DFT results

Formula	Symmetry	Theory	Isotropic shear modulus μ (Hill approximation) [GPa]	Hill-averaged Young's modulus [GPa]	C11 [GPa]	C12 [GPa]	C44 [GPa]	Isotropic Poisson ratio (VRH)
SnSi7Ge8	F-43m, No. 216	GFN1-xTB (tight binding)	35.57	92.12	110.3	57.13	43.21	0.295